[r²SCAN+rVV10] AuS₂Br in C222₁, no. 20: m*_DOS,h = 4.9 m₀, VB effective density of states at 300 K = 2.7e+20 per cm³, energy offset between the first and second valence bands = 0.11 eV
[r²SCAN+rVV10] PdSeBr₂ in P1̄, no. 2: m*_DOS,h = 3.8 m₀, VB effective density of states at 300 K = 1.8e+20 per cm³, energy offset between the first and second valence bands = 0.01 eV
[r²SCAN+rVV10] Sb₂OTe₂ in C2/m, no. 12: m*_DOS,h = 1.5 m₀, VB effective density of states at 300 K = 4.5e+19 per cm³, energy offset between the first and second valence bands = 0.34 eV
[r²SCAN+rVV10] In₄MnZnS₈ in Cm, no. 8: m*_DOS,h = 3.8 m₀, VB effective density of states at 300 K = 1.8e+20 per cm³, separation of the two highest valence bands in the VBM spin channel = 0.10 eV